Simulation summary

P42/nmc tetragonal ZrO$_2$ containing 6.25% germanium on the metal sites, lattice-matched to the polar phase's (111) plane under -3% biaxial strain, own minimum-energy orientation, cation disorder from a single Zr$_{30}$Ge$_2$O$_{64}$ SQS / r²SCAN (remark: the same calculation in r2SCAN+rVV10 missed its lab check; the tetragonal cell is distorted, and is tetragonal only on average) / energy relative to the antipolar Pbca film: -63.7 meV per formula unit
HfO$_2$ in the tetragonal P42/nmc structure with Al replacing 6.25% of the cations, charge-balanced by vacancies on 1.56% of the O sites, lattice-matched to the polar phase's (111) plane under -3% biaxial strain, own minimum-energy orientation, cation disorder from a single Hf$_{30}$Al$_2$O$_{63}$ SQS / HSE06 on r²SCAN+rVV10 geometries (remark: the same calculation in r2SCAN+rVV10 missed its lab check; the tetragonal cell is distorted, and is tetragonal only on average) / energy relative to the antipolar Pbca film: -65.3 meV per formula unit
tetragonal (P42/nmc) Hf0.5Zr0.5O2 with Ge on 6.25% of the cation sites, clamped to the polar phase's (111) plane at -3% biaxial strain, in its own lowest orientation, one quasi-random Hf15Zr15Ge2O64 cell / r²SCAN+rVV10 (remark: this method missed its lab check; the tetragonal cell is distorted, and is tetragonal only on average) / energy relative to the antipolar Pbca film: -33.5 meV per formula unit
tetragonal (P42/nmc) ZrO2 with Gd on 6.25% of the cation sites and compensating vacancies on 1.56% of the O sites, clamped to the polar phase's (111) plane at -3% biaxial strain, in its own lowest orientation, one quasi-random Zr30Gd2O63 cell / LDA (remark: the same calculation in r2SCAN+rVV10 missed its lab check; the tetragonal cell is distorted, and is tetragonal only on average) / energy relative to the antipolar Pbca film: -54.3 meV per formula unit